Simulation summary

formula, space group, case, functional, remark, surface energy σ [J/m2]
(20-1)-oriented Ga2PdS4 surface, "P2/c, monoclinic", -, DFT (r2SCAN), perhaps lowered by a distortion, 0.01
nitratine (NaNO3), R-3c, (01-18) surface, r2SCAN+rVV10, -, 0.37
(110)-oriented B6Ca surface, "Pm-3m, cubic", -, DFT (r2SCAN), -, 2.31
MgIr2, P63/mmc, (10-13) surface, DFT (r2SCAN), -, 2.05
(010)-oriented Be3Te5Zn2 surface, "Cmc21, orthorhombic", -, DFT (r2SCAN), perhaps lowered by a distortion, 0.34
NbAs, P-6m2, (11-20) surface, DFT (r2SCAN), -, 2.06
(103)-oriented CuHf3In2Pt2Sb surface, "I-4m2, tetragonal", -, DFT (r2SCAN), may be polar, 1.62
ZrNiGe, Pnma, "(101) surface, no spin", DFT (r2SCAN), -, 1.88